Within rev-vdW-DF2, a sheet of SnGeTe2 (remark: doubtful) is found to have an ionization potential of 5.03 eV. A sheet of Pb2Bi2S5 was studied in LDA, where its ionization potential equals 6.38 eV. A sheet of GaTeSiAs (two layers, turned 180°, Te over Si) was studied in HSE06+D3 (remark: doubtful), where its ionization potential equals 5.78 eV. Within v2-sregTM, a sheet of PbZnSeTe (two layers, turned 180°, Se over Te) (remark: doubtful) is found to have an ionization potential of 5.44 eV.